Calculated properties

[HSE06 + Boltzmann transport with a constant relaxation time] cubic SrIrP (P2₁3, #198), r2SCAN structure (remark: the same calculation in r2SCAN missed its lab check on Hall coefficients for a constant mean free path): ordinary weak-field Hall coefficient at 295 K (negative if electron-like) = 9.90 ×10⁻¹⁰ m³/C
[HSE06 on r2SCAN geometries] Ga_i in a-SiCN:H ([H] = 39 at.%), charge +2, Fermi level at mid-gap, mean over cells' lowest sites (remark: not checked against measurements; the glass is a bond-switching model; charge or spin leaves the guest in some cells; an electronic state is unsure): solution energy (against a free Ga atom) = 1.13 eV
[r2SCAN] non-crystalline In–Ga–Zn oxide with [In]:[Ga]:[Zn] = 10:1:1, In atom (bonded to 6 O; 3.43 Å from the defect) at an O vacancy (charge 0; the missing O was bonded to 2 In and 1 Zn; nearest metals In at 1.7 Å, In at 1.9 Å, Zn at 2.1 Å, In at 3.4 Å and In at 3.5 Å) (remark: not checked against measurements; a learned potential made the glass; it may ionize in a larger cell; with the core hole its sign may differ): initial-state In 1s binding-energy shift (relative to its element's mean in the defect-free film) = 0.18 eV, initial-state In 1s binding-energy shift (relative to the same atom without the defect) = -0.06 eV
[r2SCAN] amorphous InGaZnO₄, O atom (bonded to 1 In and 2 Ga; 2.78 Å from the defect) at an O vacancy holding two H (charge 0; as two H on metals; the missing O was bonded to 3 In and 1 Zn; nearest metals Zn at 1.9 Å, In at 2.2 Å, In at 2.2 Å, In at 2.3 Å and Zn at 3.0 Å) (remark: such values missed their lab check; a learned potential made the glass): quadrupole coupling C_Q of ¹⁷O = 3.37 MHz, field-gradient asymmetry η = 0.82
[r2SCAN+rVV10] amorphous SiO2 with 4.1 F per nm², etch step (*O)SiF3 + CHF3(g) → *OCHF2 + SiF4(g) (CHF3 breaking the last Si-O back bond; once the site has reacted with 1 HF), at the Si that starts bonded to F at 1.56, F at 1.57, F at 1.57 and O at 1.61 Å, whose 1.61 Å bond breaks, 1.45 nm² cell (remark: one edge is a state of the slab's back; one patch of a glass that a learned potential made; one site of one small amorphous model; the surface is metastable, as it has a lower form): lowest unoccupied level of the slab (after the step, with any gaseous product gone, relative to vacuum) = -2.49 eV
[HSE06-D3(BJ)//r2SCAN+rVV10 with a ωB97M-V cluster correction] Si(100)-(2×1), with one H on each dimer atom, reaction Mo(C6H6)2 → Mo(C6H6)* + C6H6, 1.18 nm² cell (remark: not checked against measurements; a structure isn't fully relaxed; other bonds change too): reaction energy (from the separated reactants to the adsorbed products) = -0.01 eV, reaction energy (from the separated reactants to the separated products) = 0.47 eV
[r2SCAN+rVV10] wurtzite-structure AlN containing 8.33 at.% calcium and 8.33 at.% tin relative to total cations, stress-free, one quasi-random Al40Ca4Sn4N48 cell: mean Bader charge of Al = 2.49 e, mean Bader charge of Ca = 1.43 e, mean Bader charge of Sn = 2.04 e, mean Bader charge of N = -2.37 e
[r2SCAN] YAG (Y₃Al₅O₁₂), boron atom occupying an aluminum lattice site (B_Al), on the 24d site with 4 O neighbours at a mean 1.77 Å (remark: this charge state isn't settled): distance from the B atom to its nearest neighbour, O (charge +2) = 1.41 Å, displacement of the B atom from the lattice site (charge +2) = 0.42 Å
[RPBE//r2SCAN+rVV10] β-Si₃N₄(0001) with 6.0 × 10¹⁴ NH₂/cm² and 6.0 × 10¹⁴ NH/cm², etch step (*N)2SiF2 + HF(g) + iPrOH(g) → (*N)SiF3 + *NH + CH3(CH(CH3)(OH))(g) (HF breaking the Si-N back bond, with iPrOH as the proton's relay; once the site has reacted with 1 HF; the site also has a dative bond to *NH2), 1.50 nm² cell (remark: r2SCAN+rVV10 missed its lab check on barriers; a lower adsorbed state, with the proton already passed, may exist; a lower path may exist): activation barrier (from the adsorbed state) = 1.75 eV
[PBEsol] Sc- and Ta-codoped o-ZrO₂ (Pca2₁), Sc at 3.12% and Ta at 3.12% of the cation sublattice, stress-free, one quasi-random Zr30ScTaO64 cell, uniform polarization reversal with the polar and spacer layers swapping roles (remark: not checked against measurements): energy of the reversed state relative to the start, with the dopants left in place = -0.3 meV per formula unit, spontaneous polarization (half the charge switched along c) = 54.4 μC/cm²
[ωB97M-V/C-PCM//B3LYP-D4] Al–N bond cleavage in Al(OH)₂(H₂O)-NHAl(OH)₂(H₂O) (a cluster model of AlN) by OH⁻ in aqueous solution, 3 further explicit waters, etchant at 1 mol/L, hydrolysis (remark: this method missed its lab check; the metal has fewer neighbors than in many solids, so may react far more easily than its film; the metal may hold too few waters; ωB97M-V's barriers on metals are below measured ones; forms with a further bridge, which can be much lower, were left out): Gibbs energy barrier at 25 °C (largest rise from the reactants or any minimum reached first) = 38.7 kJ/mol, log10 of the Eyring rate per bond in s⁻¹ (25 °C, 1 mol/L of etchant) = 6.0
[PBEsol ΔSCF on r2SCAN+rVV10 geometries] bare MgO(100), Zr atom (bonded to 4 N, and to O of the surface) of intact adsorbed Zr(NEtMe)4, coverage 0.71 per nm² (remark: its lab check passed, but had no case like this; its calibration, in a metal, may not carry over; less sure for a transition metal in a compound): core-level Zr 3d5/2 binding energy (from the vacuum level of the adsorbate-free surface, calibrated to one measured line) = 184.85 eV
[RPBE//r2SCAN+rVV10] amorphous HfOF₂, reaction HfBr2* + F* + SiBr4(g) → HfBr3* + SiFBr3(g) at a top Hf atom (originally bonded to 6 F), 1.39 nm² cell (remark: not checked against measurements; a state may be metastable; one site of one small amorphous model): reaction energy of the ligand's uptake = 0.33 eV
[r2SCAN molecular dynamics] clean (111) surface of platinum, one impact of a neutral 6.8 eV Xe atom, incident at 45° from the normal, on a line that passes 1.37 Å from Pt at the top and 0.74 Å from Pt at the top, slab at 0 K, depths below the host's highest atom, negative above it (remark: one trajectory, not a mean): gain in potential energy (at 1.3 fs) = -0.06 eV, gain in potential energy (at 24 fs) = -0.10 eV, gain in potential energy (at 44.4 fs) = -0.11 eV, gain in potential energy (at 64.9 fs) = -0.01 eV, gain in potential energy (at 85.6 fs) = 0.37 eV, gain in potential energy (at 107.9 fs) = 2.23 eV
[ωB97M-V//ωB97X-D3(BJ)] gaseous TeMe(NCO), name: (isocyanato)(methyl)tellurium: Te 5p share of the orbital emptied by vertical ionization = 83 %, N 2p share of the orbital emptied by vertical ionization = 7 %, O 2p share of the orbital emptied by vertical ionization = 5 %, root-mean-square radius of the orbital emptied by vertical ionization = 1.9 Å
[r2SCAN+rVV10//rev-vdW-DF2] elementary step SiFN(CH₃)₂* → N(CH₃)₂* + SiF* over the Si termination of C49-TiSi₂(021) indexed with a < c < b (remark: the same calculation in rev-vdW-DF2 missed its lab check): activation barrier from the adsorbed reactant = 0.28 eV
[r2SCAN+rVV10] Au adatom on Ta(110) (remark: this method missed its lab check on metal adatoms): adsorption energy from the free atom (negative if bound) = -4.784 eV
[r2SCAN] interstitial B at the Σ11 (113)[1-10] symmetric tilt grain boundary in fluorite NiSi2, most stable interstitial site, one solute atom per 0.72 nm² (remark: not checked against measurements): segregation energy from an interstitial site in bulk NiSi2 (negative if bound) = -3.19 eV
[RPBE//rev-vdW-DF2] atomic Ru adsorbed on Al-terminated RuAl(100) precovered with 7.4 Al per nm², 1.07 nm² cell (remark: the same calculation in rev-vdW-DF2 missed its lab check on clean surfaces): formation energy (against Ru(s)) = -0.05 eV, change in adsorption energy from the clean surface (positive if weaker) = -1.16 eV
[LAK + Landauer transport] Σ11 (554)/(-1-18)[1-10] asymmetric tilt grain boundary in bcc Nb (remark: the same calculation in r2SCAN missed its lab check): specific resistance = 0.714 fΩ m², mean electron reflection probability (incident from the (554) grain) = 56.6 %, mean electron reflection probability (incident from the (-1-18) grain) = 57.8 %, Landauer conductance per area = 0.8020 ×10¹⁵ S/m²
[ωB97M-V//ωB97X-D3(BJ)] gaseous SiEt⁻, anion of: ethylsilicon: ground-state spin multiplicity = 3
[HSE06] monoclinic HfO₂, silicon–vacancy complex (Si_Hf–V_Hf), charge -3, spin 1/2, about C1 symmetry, nucleus: Hf with 7 O at 2.04 to 2.27 Å, 4.28 Å from the atom with the most spin (remark: the isotropic part lacks core polarization): isotropic ¹⁷⁷Hf hyperfine coupling a = 1.71 MHz, axial ¹⁷⁷Hf hyperfine coupling b (A∥ = a + 2b) = 0.43 MHz
[PBE0-D3(BJ)//ωB97X-D3(BJ)] ion-pair production in the gas phase (e + CF₃OCF₃ → CF₃OCF₂⁺ + F⁻ + e), parent molecule: bis(trifluoromethyl) ether (remark: not checked against measurements): thermochemical threshold energy at 0 K = 10.15 eV
[scalar-relativistic Hartree-Fock] isolated system of one neutral aluminum atom and one neutral osmium atom, lowest electronic state found, classical scattering by the repulsive part of the potential, by centre-of-mass energy (remark: not checked against measurements): momentum-transfer cross section (at 100 eV) = 3.92 Å², momentum-transfer cross section (at 300 eV) = 2.39 Å², momentum-transfer cross section (at 1000 eV) = 1.23 Å², momentum-transfer cross section (at 3000 eV) = 0.623 Å²